{"formula": "adsorbate-free Mo(110)", "case": "Br atom (bonded to 3 Mo of the surface; one of 2 alike) of reacted Br2 (split into 2 × Br (on Mo)), coverage 0.89 per nm²", "xc": "PBEsol ΔSCF on r²SCAN+rVV10 geometries", "remark": "not checked against measurements; other products may be lower", "core-level Br 3d5/2 binding-energy shift (relative to Br bonded to Br in gaseous Br2, after adding the adsorbate-free surface's work function) [eV]": -3.03}
{"formula": "adsorbate-free Ru(0001)", "case": "Br atom (bonded to 3 Ru of the surface) of reacted HBr (split into Br (on Ru) and H (on Ru)), coverage 0.99 per nm²", "xc": "RPBE ΔSCF on r²SCAN+rVV10 geometries", "remark": "not checked against measurements; other products may be lower", "core-level Br 3d5/2 binding-energy shift (relative to Br bonded to H in gaseous HBr, after adding the adsorbate-free surface's work function) [eV]": -3.09}
{"formula": "(111)-oriented CoSi2 with a bare surface ending in the atomic planes Si, Co, Si", "case": "Br atom (bonded to Si and Co of the surface; one of 2 alike) of reacted Br2 (split into 2 × Br (on Co and Si)), coverage 0.91 per nm²", "xc": "RPBE ΔSCF on r²SCAN+rVV10 geometries", "remark": "not checked against measurements; other products may be lower", "core-level Br 3d5/2 binding-energy shift (relative to Br bonded to Br in gaseous Br2, after adding the adsorbate-free surface's work function) [eV]": -3.32}
{"formula": "α-cristobalite SiO2(101) with 4.9 single silanols per nm²", "case": "Br atom (in Br2HHfS; bonded to Hf; one of 2 alike) of the adsorbed product of the step O-HfBr3* + H2S → O-HfBr2(SH)* + HBr (earlier: HfBr4 binds at O-H and loses Br as HBr), coverage 0.61 per nm²", "xc": "r²SCAN ΔSCF on r²SCAN+rVV10 geometries", "remark": "not checked against measurements; the product may have lower forms", "core-level Br 3d5/2 binding-energy shift (relative to Br bonded to Hf in gaseous HfBr4) [eV]": -1.36, "initial-state part of the Br 3d5/2 shift (relative to Br bonded to Hf in gaseous HfBr4) [eV]": -0.80, "final-state (screening) part of the Br 3d5/2 shift (relative to Br bonded to Hf in gaseous HfBr4) [eV]": -0.56}
{"formula": "hydroxylated monoclinic HfO2(-111), with 2.3 terminal OH and 2.3 bridging OH per nm²", "case": "Br atom (bonded to H, and to Hf of the surface; donating an H bond to O) of intact adsorbed HBr, coverage 0.76 per nm²", "xc": "PBEsol ΔSCF on r²SCAN+rVV10 geometries", "remark": "not checked against measurements; at best metastable, as a reacted form is lower", "core-level Br 3d5/2 binding-energy shift (relative to Br bonded to H in gaseous HBr) [eV]": -2.38}
{"formula": "pristine GaN(10-10)", "case": "Br atom (bonded to Ga of the surface) of reacted HBr (split into Br (on Ga) and H (on N)), coverage 1.01 per nm²", "xc": "HSE06 ΔSCF on r²SCAN+rVV10 geometries", "remark": "not checked against measurements; other products may be lower", "core-level Br 3d5/2 binding-energy shift (relative to Br bonded to H in gaseous HBr) [eV]": -3.70}
{"formula": "hydroxylated α-Al2O3(0001) termination with 15.3 μ-OH/nm²", "case": "Br atom (bonded to 3 F, and to O of the surface) of intact adsorbed BrF3, coverage 0.73 per nm²", "xc": "r²SCAN ΔSCF on r²SCAN+rVV10 geometries", "remark": "not checked against measurements; less sure, as electrons probably drifted into a level that the hole pulls down", "core-level Br 3d5/2 binding-energy shift (relative to Br bonded to 3 F in gaseous BrF3) [eV]": -3.95, "final-state (screening) part of the Br 3d5/2 shift (relative to Br bonded to 3 F in gaseous BrF3) [eV]": -2.20}
{"formula": "adsorbate-free Ir(111)", "case": "Br atom (bonded to 3 Ir of the surface) of adsorbed atomic Br, coverage 0.98 per nm²", "xc": "RPBE ΔSCF on r²SCAN+rVV10 geometries", "remark": "not checked against measurements", "core-level Br 3d5/2 binding-energy shift (relative to Br bonded to H in gaseous HBr, after adding the adsorbate-free surface's work function) [eV]": -2.62}